Computed values

We ran PBEsol on the (001) surface of Ni3Sn2Sb2 (space group C2/m) (10.2 Å film) and found that its surface energy is 0.87 J/m2. We ran PBE on a (111)-oriented Fe$_{3}$Ge surface (space group Pm-3m) (thickness t = 8.4 Å) and found that its surface energy is 1.53 J/m2.